Calculated properties

optB88-vdW run on Pt3S2Se2Te2 [Cm], neutral S interstitial, 36-atom cell, from the pure elements (remark: doubtful: it includes the strain energy of another functional's geometry) finished: formation energy = 1.98 eV
HSE06 run on In4Ni2Sc3 [#174], neutral Ni vacancy defect (9-fold site), 27-atom cell, from the pure elements (remark: doubtful: it includes the strain energy of another functional's geometry) finished: formation energy = 1.66 eV
SevenNet-0 (machine-learned potential) run on Pd8PtZn2 [#12] finished: formation energy = -0.24 eV per atom
r²SCAN run on AuPd9Ta2 [#123], neutral Pd antisite on the Ta site, 24-atom cell finished: mean outward shift of the defect site's first shell of neighbours = 0.024 Å, largest shift of a host atom = 0.112 Å
r²SCAN run on ordered GaAs0.125Sb0.875 [#38] finished: lattice constant a = 4.304 Å, lattice constant b = 17.18 Å, lattice constant c = 12.13 Å
LDA run on Cl4K2O2Os (101) surface [#139], 16.3 Å film finished: theoretical smallest direct gap = 1.551 eV
HSE06 run on CoAgCu2 [R3m], (11-20) surface, 5.2 Å film finished: net magnetic moment = 0.51 μB per atom
r²SCAN run on MoNTa [#129], Sc substitutional on Ta, 1 in 8 finished: density of states within about 0.4 eV of the Fermi level = 0.251 states/eV per atom
r²SCAN run on HfP3Rh6Si [#174] finished: formation energy = -0.92 eV per atom
LDA run on HfZr2TiSe8 [P3m1], Te substituting for Se (site 7 of 8), 1 in 32 (remark: doubtful: it includes the strain energy of another functional's geometry) finished: substitution energy = 0.85 eV
HSE06 run on ordered Cd0.5Hg0.5Se [#122], neutral Cd self-interstitial, 32-atom cell finished: theoretical gap between filled and empty levels = 0.000 eV
vdW-DF3-opt2 run on Al3RhSn2Y3 (10-10) surface [#189], 18.6 Å film (remark: doubtful: it includes the strain energy of another functional's geometry) finished: surface energy = 1.20 J/m²
PBEsol run on Mo5Nb4 [#139] finished: density of states within about 0.4 eV of the Fermi level = 0.591 states/eV per atom
r2SCAN+rVV10 run on Al2O6PbZr (10-10) surface [#164], 11.9 Å film finished: ionization potential = 5.06 eV
PBEsol run on CaY3Bi4 [P2/c], (010) surface, 8.8 Å film finished: density of states within about 0.2 eV of the Fermi level = 0.422 states/eV per atom
r2SCAN+rVV10 run on CaIrNiP2 [#119] finished: volume = 14.9 Å³ per atom